DFT results

[PBEsol] Fe5Pt2 (C2/m): average distance from the Pt site to its 12 nearest neighbors = 2.644 Å